| Formula | System | Theory | Remark | Minimum energy thermochemically required for the reaction at 0 K [eV] |
|---|---|---|---|---|
| gas-phase dissociative ionization e⁻ + InMe2(NEt2) → InMe(NEt2)⁺ + CH3 + 2 e⁻ | - | r2SCAN-D4//ωB97X-D3(BJ) | not checked against measurements | 8.12 |
| gas-phase ion-pair formation e⁻ + ScEtCl2 → ScEtCl⁺ (rearranged) + Cl⁻ + e⁻ | - | r2SCAN-D4//ωB97X-D3(BJ) | not checked against measurements | 7.91 |
| gas-phase dissociative electron attachment e⁻ + GeH3(OiPr) → GeH2(OiPr) + H⁻ | - | PBE0-D3(BJ)//ωB97X-D3(BJ) | not checked against measurements | 2.76 |
| the gas-phase dissociative ionization e⁻ + ZnMe(NC4H8) → ZnMe + NC4H8⁺ (rearranged) + 2 e⁻ | ligand: pyrrolidino | r2SCAN-D4//ωB97X-D3(BJ) | not checked against measurements | 8.09 |
| gas-phase ion-pair formation e⁻ + Hf(OMe)4(NCMe) → Hf(OMe)4⁻ + MeCN⁺ + e⁻ | NCMe: acetonitrile | ωB97M-V//ωB97X-D3(BJ) | not checked against measurements | 12.94 |
| the gas-phase dissociative ionization e⁻ + Ga(C5Me5) → Ga⁺ + C5Me5 + 2 e⁻ | - | PBE0-D3(BJ)//ωB97X-D3(BJ) | not checked against measurements | 9.33 |
| gas-phase dissociative ionization e⁻ + SeCl(OiPr) → SeCl + OiPr⁺ (rearranged) + 2 e⁻ | - | B2GP-PLYP-D3(BJ)//ωB97X-D3(BJ) | not checked against measurements | 8.03 |
| gas-phase dissociative ionization e⁻ + SiCl3(NMe2) → SiCl2(NMe2) + Cl⁺ + 2 e⁻ | - | r2SCAN-D4//ωB97X-D3(BJ) | not checked against measurements | 17.61 |
| the gas-phase dissociative electron attachment e⁻ + SnH2(vinyl) → SnH(vinyl) + H⁻ | - | ωB97M-V//ωB97X-D3(BJ) | not checked against measurements | 1.17 |
| gas-phase ion-pair dissociation e⁻ + NHCl2 → NCl2⁺ + H⁻ + e⁻ | - | ωB97M-V//ωB97X-D3(BJ) | not checked against measurements | 12.61 |
| gas-phase dissociative electron attachment e⁻ + Ru(acac) → Ru + acac⁻ | acac: acetylacetonato | CCSD(T)//ωB97X-D3(BJ) | not checked against measurements; a ground state's spin is unsure; an atom's spin-orbit lowering may be too small | 0.57 |
| gas-phase dissociative electron attachment e⁻ + C2HF3 → CHF=CF + F⁻ | parent molecule: trifluoroethylene | PBE0-D3(BJ)//ωB97X-D3(BJ) | not checked against measurements | 2.18 |
| electron-impact fragmentation of MgCl(OH) gas into the positive ion MgCl⁺ and the negative ion OH⁻ | - | B2GP-PLYP-D3(BJ)//ωB97X-D3(BJ) | not checked against measurements | 10.60 |
| e + GaCl(PH3) → Cl + Ga(PH3)+ + 2e (dissociative ionization, gas phase) | - | PBE0-D3(BJ)//ωB97X-D3(BJ) | not checked against measurements | 10.00 |
| e + NbF2Cl2 → F + NbFCl2+ + 2e (dissociative ionization, gas phase) | - | CCSD(T)//ωB97X-D3(BJ) | not checked against measurements | 13.74 |
| e + RhH(CO) → H + Rh(CO)+ + 2e (dissociative ionization, gas phase) | - | PBE0-D3(BJ)//ωB97X-D3(BJ) | not checked against measurements | 10.50 |
| loss of Cl⁻ from CoOCl2 on gas-phase electron attachment to leave neutral CoOCl | - | CCSD(T)//ωB97X-D3(BJ) | not checked against measurements; some of this molecule's thresholds have a large triples correction | -1.67 |
| gas-phase ion-pair formation e⁻ + SbH2(vinyl) → SbH(vinyl)⁺ + H⁻ + e⁻ | - | B2GP-PLYP-D3(BJ)//ωB97X-D3(BJ) | not checked against measurements | 9.85 |
| the gas-phase dissociative electron attachment e⁻ + SnH2Me2 → SnHMe2⁻ + H | - | ωB97M-V//ωB97X-D3(BJ) | not checked against measurements | 1.64 |
| loss of F⁻ from CrF3 on gas-phase electron attachment to leave neutral CrF2 | - | CCSD(T)//ωB97X-D3(BJ) | not checked against measurements | 1.35 |
| the gas-phase dissociative electron attachment e⁻ + Se(NH2)(NEtMe) → Se(NEtMe)⁻ + NH2 | - | PBE0-D3(BJ)//ωB97X-D3(BJ) | not checked against measurements | 0.78 |
| the gas-phase dissociative electron attachment e⁻ + WOS → WS⁻ + O | - | PBE0-D3(BJ)//ωB97X-D3(BJ) | not checked against measurements; a ground state's spin is unsure | 5.40 |
| gas-phase dissociative ionization e⁻ + SeMe(SH) → SeMe⁺ + SH + 2 e⁻ | - | CCSD(T)//ωB97X-D3(BJ) | not checked against measurements | 11.22 |
| gas-phase ion-pair formation e⁻ + BHMeCl → BMeCl⁺ + H⁻ + e⁻ | - | B2GP-PLYP-D3(BJ)//ωB97X-D3(BJ) | not checked against measurements | 10.49 |
| dissociative ionization of gaseous SnBr3I into SnBr2I + Br⁺ + 2 e⁻ by electron impact | - | PBE0-D3(BJ)//ωB97X-D3(BJ) | not checked against measurements | 14.63 |
| gas-phase ion-pair dissociation e⁻ + SiHBr2 → SiBr2⁺ + H⁻ + e⁻ | - | CCSD(T)//ωB97X-D3(BJ) | not checked against measurements | 10.55 |
| gas-phase ion-pair formation e⁻ + AsH2(OiPr) → AsH2⁻ + OiPr⁺ (rearranged) + e⁻ | - | CCSD(T)//ωB97X-D3(BJ) | not checked against measurements | 7.36 |
| gas-phase dissociative electron attachment e⁻ + SiMe3(Me-amd) → SiMe3 + Me-amd⁻ | Me-amd: N,N'-dimethylacetamidinato | PBE0-D3(BJ)//ωB97X-D3(BJ) | not checked against measurements | 2.31 |
| the gas-phase dissociative electron attachment e⁻ + MoCp2(NH2)2 → MoCp(NH2)2 + Cp⁻ | - | r2SCAN-D4//ωB97X-D3(BJ) | not checked against measurements; a ground state's spin is unsure | 0.52 |
| gas-phase GeCl2⁺ production via e⁻ + GeCl2(NH2) → GeCl2⁺ + NH2 + 2e⁻ | - | CCSD(T)//ωB97X-D3(BJ) | not checked against measurements | 11.78 |
| the gas-phase dissociative ionization e⁻ + HNEt2 → CH3CH2NHCH2 + CH3⁺ + 2 e⁻ | parent molecule: diethylamine | CCSD(T)//ωB97X-D3(BJ) | - | 13.28 |
| reaction VOCl(g) + e⁻ → VCl⁻(g) + O(g) | - | B2GP-PLYP-D3(BJ)//ωB97X-D3(BJ) | not checked against measurements | 5.55 |